Computed values

formula; case; theory; remark; q_IAO(In) in the ground state [e]
amorphous InGaZn4O7 capped with amorphous Al2O3; "In atom (bonded to 5 O at 2.07 to 2.25 Å; bonded to the added O; 0.6 Å into the amorphous InGaZn4O7 from the interface) at interstitial O (charge -2; 2.2 Å into the amorphous InGaZn4O7 from the interface) in a stack"; HSE06 hybrid DFT; "one small model of the interface; includes a wider rearrangement of the stack"; 1.24
amorphous InGaZnO4 capped with amorphous Al2O3; "In atom (bonded to 5 O at 2.04 to 2.32 Å; 3.2 Å from the defect's centre; 0.9 Å into the amorphous InGaZnO4 from the interface) at an O vacancy with added N (charge +4; spin moment 1 μB; 3.4 Å into the amorphous InGaZnO4 from the interface) in a stack"; HSE06 hybrid DFT; "one small model of the interface; includes a wider rearrangement of the stack; an unsure alignment; atoms move off their sites; the defect has rebonded away from its first site"; 1.27